Computed values

PBEsol predicts that TaLaSr2O6 (C2/m, #12) has a calculated energy gap of 3.6 eV. HSE12s gives the (100) surface plane of Sn2RhLa (Cmcm, #63) (9.0 Å thin film) a calculated energy gap of 0.0 eV.